Calculated properties

crystal, system, functional, remark, "lower bound on the uptake rate on W(110) relative to that on Si3N4 at 550 °C, as log10", upper limit of log10(R_W(110)/R_Si3N4) for uptake at 550 °C
bare W(110) versus amorphous Si3N4 with 4.3 NH2 and 4.3 NH per nm², "initial uptake of MoF6 after the inhibitor bis(dimethylamino)dimethylsilane (100 Pa; a full layer wherever it stays), precursor at 10 Pa", transition-state theory on optB88-vdW//r2SCAN+rVV10 (no better than guessing on published processes), "r2SCAN+rVV10 missed its lab check on sticking probabilities; first steps on ideal surfaces, not a film's selectivity; one patch of a glass that a learned potential made; the limits are for a further step that takes 1 s or no time; the slab has a lower form; this approach missed its lab check on selectivity; uptake on W(110) may be too high", 1.4, 2.4